Task: estimate the DFT-HSE06 result for a neutral vacancy on the lanthanum sublattice (14-fold site) in tetragonal La5In2As (#140) (32-atom host supercell, chemical potentials taken from the elemental phases) (remark: doubtful: it includes the strain energy of another functional's geometry).
Answer: formation energy 1.42 eV

Q: What does MACE-MPA-0 (machine-learned potential) give for neutral silver on the aluminum site (site 1 of 3) in orthorhombic AgCu4Al3 (#51) (32-atom host supercell, chemical potentials taken from the elemental phases)?
A: The formation energy is 0.64 eV.

Task: estimate the DFT-r2SCAN result for neutral hafnium on the germanium site in orthorhombic HfGeO4 (#65) (24-atom host supercell, chemical potentials taken from the elemental phases) (remark: doubtful).
Answer: formation energy -5.96 eV

Q: What does DFT (LDA) give for neutral lithium on the thallium site in rhombohedral Na2LiTlCl6 (#146) (40-atom host supercell, chemical potentials taken from the elemental phases) (remark: doubtful: it includes the strain energy of another functional's geometry)?
A: The formation energy is 0.96 eV.